Relaxed structures from a DFT study of an ordered monolayer of the thiol C10H5F17S (R-SH → RS* + H*, R = 1H,1H,2H,2H-perfluorodecyl, H* on a surface anion) on bare rutile GeO2(110)

They can include metastable forms, forms that only their symmetry keeps from distorting, and reference structures, such as a clean host or a free molecule. Many lattices were held, and may come from another functional. Learned potentials proposed many of the starting structures, and made any amorphous part.

A slab (20 C, 34 F, 24 Ge, 10 H, 48 O and 2 S atoms), relaxed in rev-vdW-DF2 with the first 36 atoms held:
138
Lattice="6.9763 5.0413 0 -3.643 5.0413 0 0 0 48" pbc="T T F"
O 0.502 4.201 1
O 2.828 5.882 1
O 5.153 7.562 1
Ge -0.66 3.361 2.066
Ge 1.665 5.041 2.066
Ge 3.99 6.722 2.066
O 0.484 1.776 2.162
O 2.809 3.457 2.162
O -1.805 4.944 2.163
O 5.135 5.137 2.162
O 0.52 6.625 2.163
O 2.846 8.305 2.163
Ge 2.324 1.68 2.459
Ge 4.649 3.361 2.459
Ge 6.975 5.041 2.459
O 0.502 4.2 3.44
O 2.827 5.881 3.44
O 5.153 7.561 3.44
O 2.323 1.68 4.256
O 4.649 3.361 4.256
O 6.974 5.041 4.256
Ge 0.502 4.2 5.282
Ge 2.827 5.881 5.282
Ge 5.152 7.561 5.282
O 0.053 2.372 5.391
O 2.378 4.053 5.391
O -1.375 4.349 5.39
O 4.704 5.733 5.391
O 0.95 6.029 5.39
O 3.276 7.71 5.39
Ge 1.161 0.84 5.512
Ge 3.486 2.52 5.512
Ge 5.811 4.201 5.512
O 2.323 1.68 6.677
O 4.649 3.36 6.677
O 6.974 5.041 6.677
O 0.51 4.189 7.275
O 2.862 5.889 7.311
O 5.134 7.531 7.313
Ge -0.686 3.334 8.476
O -1.777 4.892 8.542
Ge 1.695 5.056 8.473
O 0.558 6.581 8.546
O 0.453 1.809 8.582
O 2.786 3.495 8.587
Ge -3.635 5.034 8.641
O 5.115 5.166 8.634
Ge -1.315 6.711 8.612
Ge 3.995 6.717 8.612
O 2.876 8.264 8.598
Ge 1.01 8.39 8.641
O 0.487 4.214 9.671
O -1.813 2.541 9.824
O 2.806 5.88 9.815
O -1.291 6.663 10.481
O -3.576 5.013 10.563
O 1.018 8.335 10.561
Ge 0.516 4.185 11.452
O 0.109 2.401 11.704
O 2.343 4.016 11.671
O 4.717 5.705 11.714
Ge 2.192 9.226 11.728
O -1.3 4.328 11.827
Ge -2.41 5.894 11.819
Ge 2.821 5.855 11.85
O 0.931 5.964 11.763
Ge -0.202 7.501 11.79
O 3.287 7.689 11.847
Ge -1.786 2.498 11.87
O 2.333 1.685 13.001
O -3.626 5.026 13.037
O 1.017 8.385 13.011
H -0.47 0.69 13.624
H 4.231 3.969 13.676
S 2.697 5.345 14.139
S -1.595 2.251 14.196
H 0.635 3.242 14.281
H -0.67 4.486 14.272
C -0.353 3.515 14.683
H 2.829 7.692 14.739
H 1.207 6.978 15.026
C 2.288 6.82 15.129
F 1.4 1.977 16.238
C -0.279 3.672 16.206
H 0.362 4.543 16.42
H -1.272 3.89 16.629
C 2.648 6.572 16.591
H 3.725 6.375 16.719
C 0.302 2.471 16.931
F 1.155 8.42 16.946
F -0.615 1.438 16.99
H 2.108 5.698 16.988
C 2.295 7.796 17.426
F 3.311 8.731 17.355
F 1.831 3.658 18.304
C 0.842 2.705 18.389
F 1.406 1.542 18.82
F 0.879 6.694 18.946
C 2.034 7.435 18.918
F -0.796 4.314 18.962
F 3.063 6.642 19.342
C -0.22 3.167 19.441
F 4.666 4.501 19.367
F -1.177 2.198 19.526
C 1.901 8.644 19.902
F 3.129 9.234 20.006
F 1.297 4.412 20.805
C 0.331 3.45 20.889
F 0.136 7.747 21.225
C 1.401 8.25 21.338
F 0.886 2.3 21.364
F -1.341 5.066 21.418
F 2.225 7.277 21.824
C -0.767 3.932 21.91
F 4.174 5.357 21.87
F -1.718 2.956 22.01
C 5.009 4.398 22.364
F 6.266 4.919 22.476
F 0.722 5.219 23.268
C -0.23 4.243 23.356
F 3.272 3.433 23.693
C 4.513 3.996 23.8
F 0.337 3.113 23.867
F -1.877 5.888 23.895
F 1.731 8.115 24.317
C -1.327 4.732 24.363
F 3.483 6.074 24.36
F -2.304 3.784 24.47
C 4.413 5.187 24.811
F 5.623 5.814 24.901
C -0.813 5.021 25.814
F 0.159 5.961 25.81
F 2.811 4.129 26.269
C 3.997 4.779 26.265
F -0.341 3.901 26.399
F -1.856 5.484 26.541
F 4.931 3.992 26.839
F 3.872 5.909 26.998

A slab (20 C, 34 F, 24 Ge, 10 H, 48 O and 2 S atoms), relaxed in rev-vdW-DF2 with the first 36 atoms held:
138
Lattice="6.9763 5.0413 0 -3.643 5.0413 0 0 0 48" pbc="T T F"
O 0.502 4.201 1
O 2.828 5.882 1
O 5.153 7.562 1
Ge -0.66 3.361 2.066
Ge 1.665 5.041 2.066
Ge 3.99 6.722 2.066
O 0.484 1.776 2.162
O 2.809 3.457 2.162
O -1.805 4.944 2.163
O 5.135 5.137 2.162
O 0.52 6.625 2.163
O 2.846 8.305 2.163
Ge 2.324 1.68 2.459
Ge 4.649 3.361 2.459
Ge 6.975 5.041 2.459
O 0.502 4.2 3.44
O 2.827 5.881 3.44
O 5.153 7.561 3.44
O 2.323 1.68 4.256
O 4.649 3.361 4.256
O 6.974 5.041 4.256
Ge 0.502 4.2 5.282
Ge 2.827 5.881 5.282
Ge 5.152 7.561 5.282
O 0.053 2.372 5.391
O 2.378 4.053 5.391
O -1.375 4.349 5.39
O 4.704 5.733 5.391
O 0.95 6.029 5.39
O 3.276 7.71 5.39
Ge 1.161 0.84 5.512
Ge 3.486 2.52 5.512
Ge 5.811 4.201 5.512
O 2.323 1.68 6.677
O 4.649 3.36 6.677
O 6.974 5.041 6.677
O 0.501 4.201 7.275
O 2.854 5.901 7.31
O 5.125 7.542 7.314
Ge -0.691 3.342 8.475
Ge 1.694 5.061 8.474
Ge 0 0.004 8.64
Ge 2.321 1.681 8.61
O 0.447 1.817 8.564
O 2.784 3.502 8.566
O -1.781 4.9 8.563
O 5.109 5.172 8.619
O 0.552 6.585 8.565
Ge 3.99 6.722 8.614
O 2.873 8.273 8.616
Ge 1.004 8.398 8.64
O 0.499 4.198 9.67
O -1.809 2.535 9.826
O 2.809 5.877 9.815
O 2.314 1.677 10.48
O 0.029 0.025 10.566
O 0.991 8.373 10.56
Ge 0.506 4.202 11.451
O 2.33 4.034 11.684
Ge 5.814 4.212 11.727
O -1.311 4.368 11.735
O 0.92 5.986 11.74
Ge 1.216 0.883 11.819
O 0.082 2.424 11.789
Ge 3.43 2.479 11.789
O 4.712 5.737 11.764
O 3.253 7.7 11.808
Ge -1.808 2.531 11.87
Ge 2.805 5.871 11.865
O 4.651 3.363 13.013
O -3.633 5.039 13.042
O -1.307 6.728 13.002
H -3.127 4.353 13.615
H 4.231 3.983 13.685
S -1.908 2.702 14.194
H -0.415 4.618 14.213
S 2.647 5.344 14.154
H 0.497 3.068 14.31
C -0.389 3.614 14.667
H 2.56 7.693 14.748
H 1.027 6.844 15.071
C 2.122 6.777 15.155
C -0.322 3.803 16.189
F 1.206 1.977 16.316
H 0.412 4.598 16.397
H -1.288 4.144 16.593
C 2.541 6.605 16.611
H 3.627 6.455 16.705
F 4.705 3.447 16.872
F -0.871 1.608 16.996
C 0.123 2.567 16.954
H 2.053 5.731 17.068
F 3.207 8.779 17.341
C 2.176 7.858 17.404
C 0.627 2.79 18.428
F 1.67 3.688 18.369
F 1.111 1.602 18.884
F -0.962 4.474 18.939
F 0.688 6.82 18.897
C 1.859 7.538 18.893
F 4.5 4.62 19.282
C -0.436 3.317 19.449
F 2.858 6.734 19.366
F -1.43 2.386 19.539
C 1.715 8.766 19.851
F 2.945 9.348 19.972
F 1.06 4.586 20.811
C 0.106 3.612 20.899
F 3.55 2.88 21.151
C 1.18 8.397 21.283
F 0.675 2.471 21.382
F -1.605 5.193 21.414
F 3.996 5.528 21.788
F 1.973 7.41 21.792
C -0.997 4.082 21.919
F -1.921 3.083 22.042
C 4.8 4.551 22.301
F 6.067 5.04 22.433
F 0.468 5.424 23.251
C -0.458 4.425 23.356
F 3.018 3.635 23.606
C 4.269 4.171 23.73
F 0.143 3.315 23.873
F -2.096 6.065 23.918
F 3.228 6.244 24.282
F 1.457 8.275 24.27
C -1.555 4.9 24.369
F -2.539 3.957 24.462
C 4.174 5.372 24.731
F 5.376 6.016 24.8
C -1.038 5.159 25.826
F -0.044 6.075 25.838
F 2.628 4.269 26.214
C 3.785 4.969 26.193
F -0.592 4.018 26.392
F -2.071 5.632 26.559
F 4.756 4.229 26.768
F 3.62 6.101 26.914

A slab (20 C, 34 F, 24 Ge, 10 H, 48 O and 2 S atoms), relaxed in rev-vdW-DF2 with the first 36 atoms held:
138
Lattice="6.9763 5.0413 0 -3.643 5.0413 0 0 0 48" pbc="T T F"
O 0.502 4.201 1
O 2.828 5.882 1
O 5.153 7.562 1
Ge -0.66 3.361 2.066
Ge 1.665 5.041 2.066
Ge 3.99 6.722 2.066
O 0.484 1.776 2.162
O 2.809 3.457 2.162
O -1.805 4.944 2.163
O 5.135 5.137 2.162
O 0.52 6.625 2.163
O 2.846 8.305 2.163
Ge 2.324 1.68 2.459
Ge 4.649 3.361 2.459
Ge 6.975 5.041 2.459
O 0.502 4.2 3.44
O 2.827 5.881 3.44
O 5.153 7.561 3.44
O 2.323 1.68 4.256
O 4.649 3.361 4.256
O 6.974 5.041 4.256
Ge 0.502 4.2 5.282
Ge 2.827 5.881 5.282
Ge 5.152 7.561 5.282
O 0.053 2.372 5.391
O 2.378 4.053 5.391
O -1.375 4.349 5.39
O 4.704 5.733 5.391
O 0.95 6.029 5.39
O 3.276 7.71 5.39
Ge 1.161 0.84 5.512
Ge 3.486 2.52 5.512
Ge 5.811 4.201 5.512
O 2.323 1.68 6.677
O 4.649 3.36 6.677
O 6.974 5.041 6.677
O 0.536 4.209 7.315
O 2.81 5.851 7.31
O 5.159 7.549 7.275
Ge -0.631 3.372 8.472
O -1.766 4.898 8.543
Ge 3.964 6.697 8.476
O 2.875 8.255 8.547
O 0.463 1.815 8.578
O 2.787 3.483 8.632
Ge 1.669 5.034 8.608
O 5.105 5.17 8.588
O 0.55 6.581 8.598
Ge -1.316 6.707 8.64
Ge 1.014 8.394 8.643
Ge 3.339 10.074 8.614
O -1.828 2.533 9.672
O 0.476 4.196 9.823
O 2.834 5.897 9.813
O -3.602 5.001 10.483
O -1.312 6.644 10.559
O 1.062 8.373 10.564
Ge 5.158 7.542 11.456
O 0.009 2.32 11.694
O 2.407 4.037 11.71
O 4.743 5.76 11.699
Ge -0.146 7.534 11.73
O 3.334 7.715 11.717
Ge 0.513 4.142 11.839
Ge -2.509 5.811 11.821
Ge 2.24 9.267 11.798
O -1.377 4.26 11.854
Ge 2.84 5.891 11.855
O 0.957 6.002 11.853
O -1.299 6.699 13.028
O 1.022 8.393 13.028
O 3.328 10.077 13.003
H 1.844 2.398 13.59
H 4.207 3.994 13.658
S 3.367 5.954 14.131
H -0.781 1.95 14.175
S 0.769 3.859 14.175
H 1.05 6.372 14.786
C -0.506 2.745 14.882
H -1.394 3.338 15.147
C 2.03 6.573 15.235
H 2.173 7.658 15.343
H 0.954 1.42 15.834
C 0.162 2.132 16.125
H 2.307 4.77 16.407
F 5.597 5.361 16.377
C 2.202 5.853 16.572
H 0.628 2.921 16.734
C -0.818 1.406 17.023
F -0.094 5.399 17.095
H 3.12 6.196 17.069
F 5.113 7.296 17.352
C 1.051 6.048 17.542
F 0.713 7.377 17.679
F -3.113 4.776 18.032
C -0.16 0.874 18.35
F 1.992 4.234 18.723
F 0.737 1.807 18.794
C 1.451 5.479 18.945
F 4.835 4.798 19.018
F 2.434 6.302 19.425
C 5.808 5.623 19.513
F -0.599 4.455 19.591
F 5.252 6.81 19.887
C 0.347 5.331 20.044
F -0.233 6.55 20.238
F 3.289 8.779 20.447
C 6.43 4.957 20.792
F 0.475 0.713 21.228
F 1.541 3.609 21.192
C 0.912 4.8 21.419
F 4.418 3.925 21.537
F 1.824 5.708 21.876
C 5.407 4.761 21.974
F -1.086 3.68 22.106
F 4.86 5.969 22.294
C -0.153 4.573 22.55
F -0.762 5.764 22.81
F 2.991 8.014 22.981
C 2.389 9.199 23.283
F 1.003 2.783 23.631
F 3.33 10.073 23.751
C 0.46 4.009 23.888
F 4.074 2.992 24.015
F 1.446 4.854 24.313
C 5 3.902 24.436
F -1.547 2.98 24.68
F 4.37 5.072 24.745
C -0.56 3.842 25.063
F -1.111 5.053 25.363
F 2.614 7.219 25.559
C 1.972 8.389 25.766
F 0.601 2.059 26.201
F 2.833 9.274 26.311
C 0.055 3.279 26.39
F 0.959 8.177 26.638
F 0.998 4.113 26.88
F -0.941 3.17 27.299

A slab (10 C, 17 F, 16 Ge, 5 H, 32 O and 1 S atoms), relaxed in rev-vdW-DF2 with the first 24 atoms held:
81
Lattice="-5.9684 3.3609 0 -4.6508 -3.3609 0 0 0 48" pbc="T T F"
O -6.474 -0.84 1
O -4.149 0.84 1
Ge -5.311 0 2.066
Ge -2.986 1.681 2.066
O -4.167 -1.585 2.162
O -8.781 -0.097 2.163
O -1.841 0.096 2.162
O -6.456 1.584 2.163
Ge -2.327 -1.681 2.459
Ge -0.002 0 2.459
O -6.474 -0.841 3.44
O -4.149 0.84 3.44
O -2.328 -1.681 4.256
O -0.002 0 4.256
Ge -6.475 -0.841 5.282
Ge -4.149 0.84 5.282
O -4.598 -0.989 5.391
O -8.351 -0.693 5.39
O -2.272 0.692 5.391
O -6.026 0.988 5.39
Ge -3.49 -2.521 5.512
Ge -1.165 -0.841 5.512
O -2.328 -1.681 6.677
O -0.002 -0.001 6.677
O -6.475 -0.841 7.28
O -4.157 0.85 7.297
Ge -7.616 -1.661 8.499
Ge -5.338 -0.016 8.501
Ge -4.659 -3.354 8.63
O -4.194 -1.536 8.575
O -8.752 -0.132 8.59
O -1.88 0.136 8.575
O -6.433 1.542 8.59
Ge -2.329 -1.68 8.661
O -4.149 0.841 9.701
O -6.472 -0.848 9.798
O -4.675 -3.335 10.51
O -2.333 -1.672 10.591
Ge -4.167 0.859 11.475
Ge -3.537 -2.53 11.832
O -4.57 -0.918 11.809
Ge -1.14 -0.808 11.822
O -8.38 -0.732 11.787
O -2.354 0.689 11.847
O -5.982 0.997 11.794
Ge -6.472 -0.852 11.955
O -4.697 -3.312 12.995
O -8.289 1.668 13.065
H -7.811 0.998 13.67
S -6.478 -0.52 14.239
H -3.19 0.818 14.194
C -2.78 1.462 14.984
H -1.072 0.159 15.337
H -3.617 1.912 15.536
F -3.248 -1.32 15.75
C -1.879 0.64 15.913
C -2.686 -0.421 16.641
H -6.065 -2.07 16.671
F -6.748 1.565 17.009
F -3.737 0.166 17.321
F -8.946 0.046 17.516
C -1.84 -1.232 17.675
C -8.564 0.985 18.44
F -1.353 -0.333 18.585
F -6.691 -0.401 18.918
F -3.712 -1.849 19.017
C -7.717 0.25 19.548
F -4.467 1.681 19.55
C -8.539 -0.786 20.402
F -7.199 1.172 20.408
F -6.641 -2.189 20.843
F -9.515 -0.109 21.074
F -4.275 -0.266 21.337
C -7.692 -1.58 21.465
C -3.848 0.675 22.229
F -7.211 -0.691 22.383
F -1.967 -0.712 22.813
F -4.932 1.244 22.833
C -3.045 -0.089 23.336
F -3.863 -1.023 23.875
F -2.64 0.748 24.314

A slab (10 C, 17 F, 16 Ge, 5 H, 32 O and 1 S atoms), relaxed in rev-vdW-DF2 with the first 24 atoms held:
81
Lattice="-5.9684 3.3609 0 -4.6508 -3.3609 0 0 0 48" pbc="T T F"
O -6.474 -0.84 1
O -4.149 0.84 1
Ge -5.311 0 2.066
Ge -2.986 1.681 2.066
O -4.167 -1.585 2.162
O -8.781 -0.097 2.163
O -1.841 0.096 2.162
O -6.456 1.584 2.163
Ge -2.327 -1.681 2.459
Ge -0.002 0 2.459
O -6.474 -0.841 3.44
O -4.149 0.84 3.44
O -2.328 -1.681 4.256
O -0.002 0 4.256
Ge -6.475 -0.841 5.282
Ge -4.149 0.84 5.282
O -4.598 -0.989 5.391
O -8.351 -0.693 5.39
O -2.272 0.692 5.391
O -6.026 0.988 5.39
Ge -3.49 -2.521 5.512
Ge -1.165 -0.841 5.512
O -2.328 -1.681 6.677
O -0.002 -0.001 6.677
O -6.474 -0.84 7.28
O -4.141 0.829 7.298
Ge -7.61 -1.668 8.499
Ge -5.334 -0.021 8.502
O -4.197 -1.549 8.591
O -8.755 -0.146 8.574
O -1.864 0.135 8.591
O -6.418 1.543 8.576
Ge -8.289 1.671 8.629
Ge -5.968 3.359 8.66
O -4.145 0.839 9.702
O -6.479 -0.838 9.797
O -8.276 1.649 10.509
O -5.959 3.351 10.591
Ge -4.132 0.815 11.477
O -4.571 -0.953 11.794
O -2.314 0.676 11.79
Ge -9.416 0.85 11.822
O -5.947 0.99 11.803
Ge -7.154 2.477 11.827
O -8.375 -0.772 11.856
Ge -6.48 -0.835 11.961
O -8.258 1.62 12.993
O -0.006 0.001 13.065
H -5.139 -2.704 13.679
S -6.136 -0.935 14.238
H -3.87 1.911 14.274
C -7.749 -1.283 15.039
H -8.288 0.803 15.324
H -2.977 1.153 15.621
C -8.133 -0.101 15.935
F -5.829 2.782 15.875
C -9.397 -0.392 16.723
H -7.327 0.107 16.657
F -3.933 -1.447 16.997
F -4.611 1.799 17.442
C -3.788 -2.605 17.722
F -1.505 0.401 17.751
C -5.079 -2.814 18.589
F -8.688 0.905 18.567
F -5.736 -0.542 18.788
F -6.242 2.759 19.302
C -5.414 -1.622 19.563
F -3.106 1.39 19.821
F -4.315 -1.318 20.312
C -6.607 -1.888 20.552
F -6.581 0.462 21.078
F -1.761 0.292 21.205
F -9.097 -0.284 21.461
C -6.769 -0.765 21.646
C -8.173 -0.77 22.338
F -5.813 -0.958 22.602
F -3.858 1.308 22.67
F -7.82 1.353 23.402
C -8.266 0.097 23.636
F -9.562 0.159 24.018
F -7.547 -0.448 24.639

A slab (10 C, 17 F, 16 Ge, 5 H, 32 O and 1 S atoms), relaxed in rev-vdW-DF2 with the first 24 atoms held:
81
Lattice="-5.9684 3.3609 0 -4.6508 -3.3609 0 0 0 48" pbc="T T F"
O -6.474 -0.84 1
O -4.149 0.84 1
Ge -5.311 0 2.066
Ge -2.986 1.681 2.066
O -4.167 -1.585 2.162
O -8.781 -0.097 2.163
O -1.841 0.096 2.162
O -6.456 1.584 2.163
Ge -2.327 -1.681 2.459
Ge -0.002 0 2.459
O -6.474 -0.841 3.44
O -4.149 0.84 3.44
O -2.328 -1.681 4.256
O -0.002 0 4.256
Ge -6.475 -0.841 5.282
Ge -4.149 0.84 5.282
O -4.598 -0.989 5.391
O -8.351 -0.693 5.39
O -2.272 0.692 5.391
O -6.026 0.988 5.39
Ge -3.49 -2.521 5.512
Ge -1.165 -0.841 5.512
O -2.328 -1.681 6.677
O -0.002 -0.001 6.677
O -6.474 -0.842 7.279
O -4.156 0.851 7.3
Ge -7.614 -1.661 8.504
Ge -5.339 -0.014 8.501
Ge -4.658 -3.353 8.63
O -4.192 -1.536 8.576
O -8.75 -0.132 8.591
O -1.879 0.136 8.579
O -6.434 1.545 8.591
Ge -2.328 -1.68 8.658
O -4.153 0.84 9.706
O -6.467 -0.844 9.796
O -4.668 -3.333 10.51
O -2.337 -1.674 10.594
Ge -4.164 0.863 11.481
Ge -3.529 -2.532 11.824
Ge -1.142 -0.8 11.824
O -8.374 -0.729 11.801
O -2.346 0.688 11.796
O -5.983 1 11.796
O -4.57 -0.91 11.867
Ge -6.465 -0.851 11.975
O -4.689 -3.305 12.991
O -2.322 -1.677 13.074
H -7.806 1.035 13.69
S -6.834 -0.759 14.242
H -4.436 -0.296 14.374
C -5.226 -0.542 15.098
H -4.66 -2.639 15.156
H -5.351 0.313 15.779
C -4.891 -1.827 15.863
F -2.561 -1.29 16.148
H -5.757 -2.142 16.467
C -3.731 -1.635 16.818
F -9.155 -0.583 16.761
C -9.395 0.442 17.646
F -4.005 -0.605 17.693
F -7.026 0.28 17.938
F -4.559 -3.227 18.353
C -8.18 0.511 18.644
F -8.102 1.751 19.2
F -4.069 1.636 19.264
F -6.165 -1.605 19.802
C -8.294 -0.543 19.8
C -6.962 -0.814 20.578
F -9.221 -0.089 20.694
F -6.325 0.371 20.8
F -1.208 -0.119 21.772
F -3.587 0.956 21.844
C -7.202 -1.524 21.964
F -4.83 -1.569 22.279
C -5.956 -2.318 22.48
F -7.541 -0.574 22.883
C -1.354 0.663 23.995
F -0.328 -0.175 24.264
F -2.518 0.036 24.287
F -5.884 -1.605 24.776

A slab (20 C, 34 F, 40 Ge, 10 H, 80 O and 2 S atoms), relaxed in rev-vdW-DF2 with the first 60 atoms held:
186
Lattice="11.6271 8.4022 0 -3.643 5.0413 0 0 0 48" pbc="T T F"
O -1.823 2.521 1
O 0.502 4.201 1
O 2.828 5.882 1
O 5.153 7.562 1
O 7.479 9.242 1
Ge -0.66 3.361 2.066
Ge 1.665 5.041 2.066
Ge 3.99 6.722 2.066
Ge 6.316 8.402 2.066
Ge 8.641 10.083 2.066
O 0.484 1.776 2.162
O 2.81 3.457 2.162
O -1.805 4.944 2.163
O 5.135 5.137 2.162
O 0.52 6.625 2.163
O 7.46 6.818 2.162
O 2.846 8.305 2.163
O 9.786 8.498 2.162
O 5.171 9.986 2.163
O 7.497 11.666 2.163
Ge 2.324 1.68 2.459
Ge 4.649 3.361 2.459
Ge 6.975 5.041 2.459
Ge 9.3 6.722 2.459
Ge 11.625 8.402 2.459
O 0.502 4.2 3.44
O 2.827 5.881 3.44
O 5.153 7.561 3.44
O 7.478 9.242 3.44
O 9.804 10.922 3.44
O 2.323 1.68 4.256
O 4.649 3.361 4.256
O 6.974 5.041 4.256
O 9.299 6.722 4.256
O 11.625 8.402 4.256
Ge 0.501 4.2 5.282
Ge 2.827 5.881 5.282
Ge 5.152 7.561 5.282
Ge 7.478 9.242 5.282
Ge 9.803 10.922 5.282
O 0.053 2.372 5.391
O 2.378 4.053 5.391
O -1.375 4.349 5.39
O 4.704 5.733 5.391
O 0.95 6.029 5.39
O 7.029 7.413 5.391
O 3.276 7.71 5.39
O 9.355 9.094 5.391
O 5.601 9.39 5.39
O 7.926 11.07 5.39
Ge 1.161 0.84 5.512
Ge 3.486 2.52 5.512
Ge 5.811 4.201 5.512
Ge 8.137 5.881 5.512
Ge 10.462 7.562 5.512
O 2.323 1.68 6.677
O 4.649 3.36 6.677
O 6.974 5.041 6.677
O 9.3 6.721 6.677
O 11.625 8.402 6.677
O 0.483 4.174 7.276
O 2.861 5.893 7.279
O 5.158 7.55 7.286
O 7.485 9.23 7.307
O 9.811 10.91 7.29
Ge 1.67 5.039 8.397
Ge -0.69 3.331 8.521
O 0.56 6.573 8.531
Ge 4.028 6.743 8.531
Ge 6.293 8.378 8.505
Ge 8.664 10.091 8.506
O 0.455 1.81 8.61
O 2.776 3.501 8.561
O -1.774 4.895 8.577
O 5.112 5.176 8.608
Ge -1.309 6.716 8.646
O 7.431 6.851 8.606
O 2.88 8.261 8.584
Ge 1.007 8.394 8.65
O 9.762 8.535 8.608
O 5.197 9.935 8.567
O 7.534 11.623 8.566
Ge 5.662 11.752 8.627
Ge 3.336 10.074 8.679
Ge 7.988 13.433 8.674
O 0.515 4.226 9.694
O 2.805 5.869 9.705
O 7.462 9.257 9.718
O 5.156 7.571 9.804
O 9.793 10.928 9.807
O -1.258 6.703 10.524
O 0.991 8.356 10.528
O 5.691 11.707 10.511
O 3.352 10.044 10.608
O 8.018 13.393 10.598
Ge 0.521 4.199 11.485
Ge 2.829 5.869 11.502
Ge 7.488 9.227 11.497
O 0.103 2.407 11.703
O 2.351 4.086 11.827
O 4.652 5.71 11.762
Ge -2.411 5.901 11.8
O 0.991 5.972 11.846
O 7.052 7.445 11.776
O 3.267 7.641 11.815
O 9.321 9.067 11.753
Ge 2.116 9.174 11.826
Ge 4.536 10.932 11.834
Ge 6.797 12.542 11.839
Ge -1.785 2.495 11.926
O -1.292 4.331 11.855
O 5.663 9.365 11.894
O 7.937 10.996 11.868
Ge -0.148 7.55 11.953
Ge 5.161 7.542 11.975
O 2.296 1.675 13.022
O -3.62 5.017 13.046
O 9.285 6.726 13.013
O 1.012 8.402 13.034
O 3.331 10.052 13.06
H 11.129 9.032 13.647
H 6.456 5.649 13.67
H 0.572 3.156 14.104
S 9.956 10.594 14.218
S 5.13 7.16 14.251
H 7.199 8.437 14.454
H -1.067 5.145 14.602
H 5.66 10.353 14.722
F 1.462 5.532 14.782
C -0.234 3.13 14.854
C 6.304 8.287 15.079
C -0.606 4.516 15.38
C 5.699 9.621 15.545
H 0.149 2.504 15.675
F 3.24 2.343 15.812
C 0.64 5.241 15.86
H 4.68 9.475 15.938
H 6.635 7.699 15.951
F 6.668 12.453 15.972
H -1.312 4.425 16.22
F 2.422 7.605 16.194
F 7.892 10.095 16.29
C 0.315 6.556 16.63
F 1.377 4.44 16.713
C 6.565 10.182 16.658
F 4.689 4.642 16.861
C 6.299 11.668 17.036
F 8.595 6.783 17.235
C 1.529 7.359 17.197
F 0.116 0.723 17.537
F -0.479 6.186 17.688
F 6.416 9.433 17.813
C 4.785 3.703 17.851
F 2.14 6.586 18.143
F 9.594 9.224 18.098
F 8.326 11.675 18.319
C 7.055 12.171 18.323
F 6.056 6.514 18.361
C 10.797 8.689 18.434
F 3.442 9.116 18.362
F 3.578 3.597 18.472
C 2.191 9.238 18.908
F -0.65 3.029 18.986
F 1.392 2.274 19.416
C 5.629 5.685 19.363
F 6.402 11.697 19.424
F 4.302 5.907 19.576
C -0.433 0.809 19.863
C 0.103 2.287 19.855
F 2.107 8.445 20.015
F 7.436 8.129 20.084
F 0.55 5.148 20.339
F -3.101 5.044 20.374
F 4.006 10.555 20.644
C 6.394 6.048 20.682
F 10.096 9.142 20.667
F 5.35 8.201 20.78
C 6.543 7.584 20.934
C 0.065 2.983 21.256
F 2.221 4.06 21.272
C 0.896 4.308 21.342
F -1.226 3.289 21.564
F 5.715 5.519 21.738
F 0.558 2.122 22.195
F 6.976 7.781 22.198
F 0.633 4.908 22.523
